formula, symmetry, system, theory, remark, result
intermetallic Hf₄W, I4/m, -, DFT (PBEsol), -, density of electronic states g(E) within roughly 0.2 eV on either side of the Fermi level 1.218 states/eV per atom
ZrWSeTe₃, P3m1, -, rev-vdW-DF2, -, density of electronic states g(E) within roughly 0.2 eV on either side of the Fermi level 0.284 states/eV per atom
intermetallic SrAg₅, P6/mmm, -1.5% (112̄0) biaxial strain, hybrid DFT (HSE06), -, density of electronic states g(E) within roughly 0.2 eV on either side of the Fermi level 0.329 states/eV per atom; strain energy 3.558 meV/atom; mean biaxial stress (tension positive) -1.537 GPa
Ba₃LaO₄ (barium lanthanum oxide), C2/m, -, WC, -, density of electronic states g(E) within roughly 0.2 eV on either side of the Fermi level 0.207 states/eV per atom
Ta₂Nb₃VC₃ (tantalum niobium vanadium carbide), P3m1, -, DFT (r2SCAN), -, density of electronic states g(E) within roughly 0.2 eV on either side of the Fermi level 0.302 states/eV per atom
SrAg2GeP, I4mm, -, LDA (VWN), -, density of electronic states g(E) within roughly 0.2 eV on either side of the Fermi level 0.218 states/eV per atom
ScAu4In, Cmmm, on the lattice of YAu4In, BLYP, -, density of electronic states g(E) within roughly 0.2 eV on either side of the Fermi level 0.393 states/eV per atom
La₆LuScO₂ (lanthanum lutetium scandium oxide), Fm3̄m, "+1% biaxial strain parallel to (001), zero out-of-plane strain", hybrid DFT (HSE06), -, density of electronic states g(E) within roughly 0.2 eV on either side of the Fermi level 0.688 states/eV per atom; strain energy 2.197 meV/atom; mean biaxial stress (tension positive) 1.220 GPa
CuZnIn2, P63/mmc, on the lattice of IrZnIn2, HSEsol, doubtful, density of electronic states g(E) within roughly 0.2 eV on either side of the Fermi level 0.221 states/eV per atom
intermetallic TiCuAu, I4mm, -, hybrid DFT (HSE06), -, density of electronic states g(E) within roughly 0.2 eV on either side of the Fermi level 0.277 states/eV per atom; spin polarisation in the vicinity of the Fermi level 35.58 %; highest spin magnetic moment among all atomic sites 0.535 μ_B
intermetallic ZrNbV₄, F4̄3m, uniaxially strained by -0.5% along [111], DFT (PBEsol), -, density of electronic states g(E) within roughly 0.2 eV on either side of the Fermi level 1.716 states/eV per atom; strain energy 0.049 meV/atom; axial stress under uniaxial loading (tensile positive) -0.230 GPa
Hf2Mn3Ir, R-3m, -2% biaxial strain in the (11-20) plane, DFT (r2SCAN), not the ground state, density of electronic states g(E) within roughly 0.2 eV on either side of the Fermi level 0.707 states/eV per atom; spin polarisation in the vicinity of the Fermi level 3.36 %; highest spin magnetic moment among all atomic sites 3.083 μ_B; strain energy 12.93 meV/atom; mean biaxial stress (tension positive) -6.063 GPa
GaAl₃N₂As₂, P3m1, -, DFT (r2SCAN), -, density of electronic states g(E) within roughly 0.2 eV on either side of the Fermi level 0.068 states/eV per atom
CoGe (cobalt germanide), Pnma, -1% (010) biaxial strain, DFT (LDA), -, density of electronic states g(E) within roughly 0.2 eV on either side of the Fermi level 0.824 states/eV per atom
intermetallic SrCa₃Cu, Pm3̄m, -, DFT (LDA), doubtful, density of electronic states g(E) within roughly 0.2 eV on either side of the Fermi level 1.088 states/eV per atom
intermetallic PdCu₂Ag, P4/mmm, -, MS2, -, density of electronic states g(E) within roughly 0.2 eV on either side of the Fermi level 0.261 states/eV per atom
Si₃CGe₂, I4̄m2, -, BLYP, -, density of electronic states g(E) within roughly 0.2 eV on either side of the Fermi level 0.048 states/eV per atom
intermetallic Sc₃Pd₂Au, P4/mmm, with the lattice vectors of Sc₃Pd₂Cu, hybrid DFT (HSE06), -, density of electronic states g(E) within roughly 0.2 eV on either side of the Fermi level 0.485 states/eV per atom
AuAsS₂, Cm, with the lattice vectors of AuPS₂, OFR2, -, density of electronic states g(E) within roughly 0.2 eV on either side of the Fermi level 0.079 states/eV per atom
Ba₂NiSi₃ (barium nickel silicide), Pmm2, -, DFT (r2SCAN), -, density of electronic states g(E) within roughly 0.2 eV on either side of the Fermi level 0.547 states/eV per atom; polarization-averaged intraband plasma energy 3.060 eV; directionally averaged resistivity–mean free path product 22.52 10⁻¹⁶ Ω m²
ordered AuBr₁.₅Cl₀.₅, Pm, -, rev-vdW-DF2, -, density of electronic states g(E) within roughly 0.2 eV on either side of the Fermi level 0.723 states/eV per atom
intermetallic Co₇Ag, Fm3̄m, with the lattice vectors of Co₇Cu, DFT (LDA), -, density of electronic states g(E) within roughly 0.2 eV on either side of the Fermi level 1.216 states/eV per atom; spin polarisation in the vicinity of the Fermi level -54.21 %; highest spin magnetic moment among all atomic sites 1.487 μ_B
intermetallic HfVW, P3m1, -, TM, -, density of electronic states g(E) within roughly 0.2 eV on either side of the Fermi level 1.123 states/eV per atom; Fermi-surface average of v_F 2.941 10⁵ m/s
TiCuAl6, P4/mmm, -, rSCAN, -, density of electronic states g(E) within roughly 0.2 eV on either side of the Fermi level 0.512 states/eV per atom
AuNiO₂ (gold nickel oxide), P6₃/mmc, -, hybrid DFT (HSE06), -, density of electronic states g(E) within roughly 0.2 eV on either side of the Fermi level 0.307 states/eV per atom; spin polarisation in the vicinity of the Fermi level 78.98 %; highest spin magnetic moment among all atomic sites 1.434 μ_B
HfTiC (hafnium titanium carbide), Pmn2₁, -, r2SCAN+SOC, -, density of electronic states g(E) within roughly 0.2 eV on either side of the Fermi level 0.568 states/eV per atom
intermetallic HfZrAg, P4/nmm, -, optB88-vdW, -, density of electronic states g(E) within roughly 0.2 eV on either side of the Fermi level 0.981 states/eV per atom
intermetallic Hf₂NiIr, Fm3̄m, -, DFT (PBEsol), -, density of electronic states g(E) within roughly 0.2 eV on either side of the Fermi level 0.800 states/eV per atom
V4ZnAlN2, P-6m2, -, DFT (PBEsol), -, density of electronic states g(E) within roughly 0.2 eV on either side of the Fermi level 0.648 states/eV per atom; polycrystalline shear modulus in the Voigt-Reuss-Hill approximation 128.2 GPa; E_VRH 313.2 GPa; elastic constant C11 354.4 GPa; elastic constant C12 72.11 GPa; elastic constant C13 125.7 GPa
intermetallic LaCoSn₅, P4/mmm, -, hybrid DFT (HSE06), -, density of electronic states g(E) within roughly 0.2 eV on either side of the Fermi level 0.502 states/eV per atom; polycrystalline shear modulus in the Voigt-Reuss-Hill approximation 35.47 GPa; E_VRH 91.63 GPa; elastic constant C11 118.4 GPa; elastic constant C12 57.33 GPa; elastic constant C13 42.86 GPa
Ge₂C, Imm2, -, AM05, -, density of electronic states g(E) within roughly 0.2 eV on either side of the Fermi level 0.062 states/eV per atom
intermetallic Ag₂Zn₅Al, I4/mmm, -, HSE12s, -, density of electronic states g(E) within roughly 0.2 eV on either side of the Fermi level 0.275 states/eV per atom